Calculated properties

Ti2WNi (P4/mmm) | r2SCAN | volume: 14.7 Å³/atom
Ag4GeP10 (R3m) | r2SCAN | absorption of a small sphere in water (400 to 700 nm): 6.5 μm²/μm³ | absorption of a small sphere in water (700 to 1350 nm): 2.2 μm²/μm³
Tl2Pu2TiS6 (C2/m) | r²SCAN+rVV10 shifted to the HSE06 gap | calculated onset above band gap: 0.33 eV | onset of direct absorption at 10 per μm: 1.59 eV | direct absorption at 589 nm: 22 per μm | efficiency of an ideal solar cell 0.5 μm thick by direct absorption: 23.2 %
K3GdGe3O8(OH)2 (Pnma) | r2SCAN | hole mass (along a): 1.0 m_e | hole mass (along c): 18 m_e
GaSn2Bi (P4/mmm) | r²SCAN+rVV10 | field gradient Vzz (Ga): 0.58 ×10²¹ V/m² | field gradient's asymmetry (Ga): 0.00 | quadrupole coupling size (Ga): 2.41 MHz | highest NQR line (Ga): 1.20 MHz | field gradient Vzz (Sn): 3.10 ×10²¹ V/m² | field gradient's asymmetry (Sn): 0.81
Cu2C2N3H2Br2 (C2/c) | r2SCAN | mean Bader basin volume (Cu): 13.8 Å³ | mean Bader basin volume (C): 8.6 Å³ | mean Bader basin volume (N): 12.4 Å³ | mean Bader basin volume (H): 6.1 Å³ | mean Bader basin volume (Br): 32.8 Å³
Ca3Ni4Cu4 (I-43m) | r2SCAN | mean Bader basin volume (Ca): 14.3 Å³ | mean Bader basin volume (Ni): 15.4 Å³ | mean Bader basin volume (Cu): 20.5 Å³
TiIrAl3 (Pm-3m) | r2SCAN | states at the Fermi level per eV per atom of its element (Ti 3d): 1.45 | states at the Fermi level per eV per atom of its element (Ir 5d): 0.34 | states at the Fermi level per eV per atom of its element (Al 3p): 0.18
SrCo3(PO4)3 (Imma) | r²SCAN+U | mean electron mass: 2.50 m_e
BiMgTeO6 (P-31c) | r2SCAN | states at the Fermi level per eV per atom of its element (Bi 6s): 0.52 | states at the Fermi level per eV per atom of its element (Bi 6p): 0.016 | states at the Fermi level per eV per atom of its element (Te 5s): 0.013 | states at the Fermi level per eV per atom of its element (Te 5p): 0.033 | states at the Fermi level per eV per atom of its element (O 2p): 0.26
LaCo2Al5 (Immm) | r2SCAN | resistivity times mean free path along worst axis: 22.6 ×10⁻¹⁶ Ω m²
FrBiS2 (R-3m) | r²SCAN+rVV10 | mean Bader basin volume (Fr): 39.0 Å³ | mean Bader basin volume (Bi): 22.6 Å³ | mean Bader basin volume (S): 31.0 Å³
NaCuUSe4 (P21/m) | r2SCAN | mean Bader charge (Na): 0.88 e | mean Bader charge (Cu): 0.38 e | mean Bader charge (U): 1.97 e | mean Bader charge (Se): -0.81 e
Fr3P2Cl9 (P-3m1) | r²SCAN+rVV10 shifted to the HSE06 gap | onset of direct absorption at 1 per μm: 2.95 eV | calculated onset above band gap: 0.09 eV | onset of direct absorption at 10 per μm: 3.19 eV | direct absorption at 589 nm: 0.00 per μm | efficiency of an ideal solar cell 0.5 μm thick by direct absorption: 4.9 %
CaAg2O4 (I41/a) | r2SCAN | mean electron mass: 1.90 m_e
Mg3RhIn (C2/m) | r2SCAN | resistivity times mean free path along worst axis: 21.6 ×10⁻¹⁶ Ω m²
Sr3In9Ga2 (Immm) | r2SCAN | calculated band gap: 0.00 eV
MgRh2Ge (P4/mmm) | r2SCAN | unscreened plasma energy of free electrons: 3.56 eV | least unscreened plasma energy over polarisations: 3.11 eV | lowest plasmon: 19.32 eV | sunlight absorbed by an opaque piece: 46 % | daylight through a 10 nm film: 24 % | width of hyperbolic range: 0.00 eV
Pd2Zn (P2/m) | r2SCAN | reflectance (450 nm): 56 % | reflectance (550 nm): 61 % | reflectance (633 nm): 64 % | reflectance (650 nm): 65 %
RbLiOsCl6 (P312) | r²SCAN+rVV10 | mean Bader basin volume (Rb): 28.5 Å³ | mean Bader basin volume (Li): 3.5 Å³ | mean Bader basin volume (Os): 13.8 Å³ | mean Bader basin volume (Cl): 30.5 Å³
La2Pd2Sn (P4/mbm) | r2SCAN | field gradient Vzz (La): -3.47 ×10²¹ V/m² | field gradient's asymmetry (La): 0.19 | quadrupole coupling size (La): 17.3 MHz | highest NQR line (La): 3.69 MHz | field gradient Vzz (Pd): 14.3 ×10²¹ V/m² | field gradient's asymmetry (Pd): 0.32
MgAl2 (P63/mmc) | r2SCAN | colour CIELAB (L*): 94 | colour CIELAB (a*): 0.00 | colour CIELAB (b*): 0.00 | colour CIELAB (C*): 0.00
Li3AmAs2 (P-3m1) | r2SCAN | energy of formation: -1.01 eV/atom
C10H10N4 (P-1) | r²SCAN+rVV10 | elastic constant (C45): -7.0 GPa | elastic constant (C46): 2.6 GPa | elastic constant (C56): -0.5 GPa